Computed values

HfRhGa2 (I4mm) / r²SCAN / surface energy of the lowest termination of the easiest face: 1.35 J/m² / work function of the lowest termination of the easiest face: 4.13 eV
Ba2YGaTe5 (Cmc21), (010) surface / r²SCAN / surface energy: 0.33 J/m2
Na3OBr (Pm-3m) / the study of doping limits (r2SCAN+rVV10, against HSE06's band edges) / n-type doping limit below the conduction-band bottom: -0.77 eV / p-type doping limit above the valence-band top: 0.15 eV
monoclinic Li2ZrO3 (C2/c), neutral O vacancy / r2SCAN with the RPA's correction / energy of a vacancy of O with the RPA's correction: 7.18 eV
Hg3Mo2O9 (P21/m) / HSE / net moment: 0.00 μB/atom
Pb15TaTe24 (P1) / r2SCAN+rVV10 / bulk modulus: 27 GPa
zinc-blende CoO (F4̄3m) / HSE / calculated least direct gap: 2.51 eV
kagome CoSn(101̄0), treated as non-magnetic / RPBE / surface energy: 1.07 J/m2
Al₂S₃ (Cc) / r2SCAN+rVV10 / shear modulus: 28 GPa / Young's modulus: 68 GPa
Co₄ZnGa₁₁ (P2/m) / r²SCAN / net moment: 0.00 μB/atom
Zn₂GeSiP₄ (I4̄) / r2SCAN+rVV10 / density: 3.84 g/cm³ / energy above competing phases: 0 meV/atom / cohesive energy: 3.64 eV/atom
MnCr2O4 (Fd-3m), neutral O vacancy, O-rich / r2SCAN+U / defect formation energy: 5.65 eV
Ag₃Sb₄Te₈ (C2/m), V(Te)⁰ / r2SCAN+rVV10 / change of the net moment by a vacancy: 0.00 μB
Zr4AlC3 (P63/mmc) / GGA-PBEsol / shear modulus: 122 GPa / Young's modulus: 294 GPa
Ni4Ta2O9 (P-3c1) / r2SCAN+U / energy of formation: -2.15 eV/atom
LaCuSn(101̄2) (P6₃/mmc) / r²SCAN / surface energy: 0.94 J/m2